- heavily tin-doped 4H-SiC (P6_3mc) with 1.56% carbon-site substitution (7.6×10²⁰ cm⁻³), charge-neutral periodic doping, hexagonal site bonded to 4 silicon atoms, cell fixed to the undoped r2SCAN lattice, dopant site symmetry 3m, no spin-orbit interaction: HSE06 on r²SCAN geometries (remark: not checked against measurements; another form is close in energy, and other methods may prefer it) calculated mean energy of the second-lowest Sn p level in the gap (above the valence band edge) 1.07 eV, calculated bottom of the second-lowest Sn p level in the gap (above the valence band edge) 1.02 eV, calculated top of the second-lowest Sn p level in the gap (above the valence band edge) 1.14 eV, filling of the second-lowest Sn p level in the gap 100 %, share on Sn of the second-lowest Sn p level in the gap 32 %
- reaction H2* → 2 H* on Ru(0001) precovered with 1.9 PhEt per nm², 1.59 nm² cell, PhEt: ethylbenzene: RPBE//rev-vdW-DF2 (remark: the clean surface's cell may differ in width) coverage-induced shift of the transition-state energy from its clean-surface value, both relative to the gas phase 0.43 eV
- antipolar orthorhombic (Pbca) Hf0.5Zr0.5O2 with Fe on 6.25% of the cation sites and compensating vacancies on 1.56% of the O sites, stress-free, one quasi-random Hf15Zr15Fe2O63 cell: DFT (PBEsol) (remark: not checked against measurements) energy above the polar orthorhombic phase (Pca2_1) -7.8 meV per formula unit
- the aqueous cleavage of the Si-Si bond of Si(SiH3)2(OH)-SiH3 (a cluster model of silicon) by H3PO4, 3 further explicit waters, etchant at 1 mol/L, direct path with no adduct: ωB97M-V/C-PCM//B3LYP-D4 (remark: this method missed its lab check) activation free energy at 25 °C (largest rise from the reactants or any earlier minimum) 127.6 kJ mol⁻¹, log10 of the Eyring rate constant per bond (s⁻¹) at 25 °C and 1 M etchant -9.6
- Mo3 Si4 Y2 (P2<sub>1</sub>/c), DFT-r2SCAN optimised structure, c<sub>0</sub> < a<sub>0</sub> < b<sub>0</sub>: PBEsol + Boltzmann transport with a constant mean free path (remark: the same calculation in r2SCAN missed its lab check) Hall carrier density at 295 K from the absolute value of the average Hall coefficient 0.512 ×10²² cm⁻³, Hall mobility at 295 K normalized to a 1 nm mean free path 2.56 cm²/Vs
- a-InGaZnO<sub>4</sub> model prepared by cooling at 3 K/ps, Zn atom (bonded to 4 O; 2.56 Å from the defect) at an O vacancy holding two H (charge +2; as one H on metal and a hydroxyl; the missing O was bonded to 2 In, 1 Ga and 1 Zn; nearest metals Ga at 1.9 Å, Zn at 2.1 Å, In at 2.3 Å, In at 2.5 Å and Zn at 3.3 Å): HSE06 on r²SCAN geometries (remark: such values missed their lab check; a learned potential made the glass) ⁶⁷Zn C_Q 9.6 MHz
- amorphous SiO<sub>2</sub> surface with an OH density of 4.1 nm⁻², reaction OH* + OctSH → C8H17S* + H2O (OctSH = 1-octanethiol), supercell area of 2.90 nm²: optB88-vdW//r²SCAN+rVV10 (remark: not checked against measurements; one patch of a glass that a learned potential made; the slab has a lower form) ΔE<sub>r</sub> for forming the adsorbed products from the non-interacting reactants -0.93 eV, E(separated products) − E(separated reactants) -0.36 eV, by-product desorption energy 0.57 eV
- breakdown of MoO(OH)Br<sub>2</sub> already adsorbed on molybdenum (111) into MoOBr<sub>2</sub>* and OH*: RPBE//rev-vdW-DF2 barrier height from the adsorbed reactant to the transition state 0.20 eV